Calculated properties

| compound | symmetry | theory | result |
|---|---|---|---|
| NbNi2Pd | Pmmn | r2SCAN | 4d-projected electron count per Nb site in the occupied bands 4.3; centre of gravity of the occupied Nb 4d states with respect to the Fermi energy -3.09 eV; 3d-projected electron count per Ni site in the occupied bands 8.8; centre of gravity of the occupied Ni 3d states with respect to the Fermi energy -2.01 eV; 4d-projected electron count per Pd site in the occupied bands 9.2; centre of gravity of the occupied Pd 4d states with respect to the Fermi energy -4.07 eV |
| GaIr2TiY | I-4m2 | r2SCAN | 4d-projected electron count per Y site in the occupied bands 1.9; centre of gravity of the occupied Y 4d states with respect to the Fermi energy -2.87 eV; 3d-projected electron count per Ti site in the occupied bands 2.8; centre of gravity of the occupied Ti 3d states with respect to the Fermi energy -2.39 eV; 5d-projected electron count per Ir site in the occupied bands 8.0; centre of gravity of the occupied Ir 5d states with respect to the Fermi energy -3.07 eV |
| CeMoO8Zr2 | Cmmm | r²SCAN+U | 4d-projected electron count per Mo site in the occupied bands 3.6; VBM-referenced center of mass of the occupied Mo 4d partial DOS -3.58 eV; 2p-projected electron count per O site in the occupied bands 4.8; VBM-referenced center of mass of the occupied O 2p partial DOS -3.39 eV |
| O12PbPu3Tl2 | P-1 | r²SCAN+U | 2p-projected electron count per O site in the occupied bands 4.4; VBM-referenced center of mass of the occupied O 2p partial DOS -2.48 eV |
| Ni3Pt12Zn | P4/mmm | r2SCAN | 3d-projected electron count per Ni site in the occupied bands 8.7; centre of gravity of the occupied Ni 3d states with respect to the Fermi energy -1.99 eV; 5d-projected electron count per Pt site in the occupied bands 9.0; centre of gravity of the occupied Pt 5d states with respect to the Fermi energy -3.58 eV; 3d-projected electron count per Zn site in the occupied bands 10; centre of gravity of the occupied Zn 3d states with respect to the Fermi energy -7.25 eV |
| Al3Mg2S8Ti | R-3m | r2SCAN | 3p-projected electron count per Al site in the occupied bands 1.7; 3d-projected electron count per Ti site in the occupied bands 2.5; VBM-referenced center of mass of the occupied Ti 3d partial DOS -2.50 eV; 3p-projected electron count per S site in the occupied bands 4.9; VBM-referenced center of mass of the occupied S 3p partial DOS -3.64 eV |
| In12PdSc4 | Im-3m | r2SCAN | 5p-projected electron count per In site in the occupied bands 2.1; centre of gravity of the occupied In 5p states with respect to the Fermi energy -3.55 eV |
| C12H9Br2NO2S | P-1 | r²SCAN+rVV10 | 2p-projected electron count per C site in the occupied bands 2.8; VBM-referenced center of mass of the occupied C 2p partial DOS -4.79 eV; 1s-projected electron count per H site in the occupied bands 0.7; VBM-referenced center of mass of the occupied H 1s partial DOS -6.02 eV; 2p-projected electron count per O site in the occupied bands 4.8; VBM-referenced center of mass of the occupied O 2p partial DOS -3.87 eV |